Si(100)-(2×1) slab with one OH at the same end of every dimer in a row and one H at the opposite end, C atom (bonded to 3 H and C; one of 3 alike) of intact adsorbed AlEt3, surface coverage 0.85 nm⁻² by r2SCAN on r2SCAN+rVV10 geometries => ground-state Bader charge of C -0.01 e, Bader charge of C with the core hole (hole charge included) -1.09 e, ΔN_Bader of the adsorbate (core-hole state minus ground state, overestimates charge transfer) 0.07, initial-state C 1s CLS range over like atoms (max − min) 0.09 eV
clean (0001) surface of ruthenium, C atom (bonded to 3 H and C) of intact adsorbed acetic acid, surface coverage 0.99 nm⁻² by r2SCAN on r2SCAN+rVV10 geometries (remark: the hole is probably overscreened in this small cell; a charge-transfer final state, so the main line may lie higher) => Bader charge of C with the core hole (hole charge included) -1.11 e, ΔN_Bader of the adsorbate (core-hole state minus ground state, overestimates charge transfer) 0.51
amorphous SiO2 with 2.1 OSiMe3 and 2.1 OH per nm², surface C atom (bonded to 3 H, and to C of the adsorbate; 0.3 Å below the adsorbate-free surface's top heavy atom) beside reacted acetic acid (turned into C3H7O2 (with CH3 from the slab, on Si)), surface coverage 0.69 nm⁻² by r2SCAN on r2SCAN+rVV10 geometries (remark: one small patch, and a learned potential made the glass; the surface is metastable, as it has a lower form; other products may be lower) => ground-state Bader charge of C 0.01 e, Bader charge of C with the core hole (hole charge included) -1.09 e
clean (111) surface of iridium, C atom (in CO; bonded to O, and to Ir of the surface; one of 2 alike) of reacted Mo(CO)6 (split into C4MoO4 (on Ir) and 2 × CO (on Ir)), surface coverage 0.98 nm⁻² by r2SCAN on r2SCAN+rVV10 geometries (remark: other products may be lower) => ground-state Bader charge of C 1.00 e, Bader charge of C with the core hole (hole charge included) 0.32 e, ΔN_Bader of the adsorbate (core-hole state minus ground state, overestimates charge transfer) 1.13, initial-state C 1s CLS range over like atoms (max − min) 0.12 eV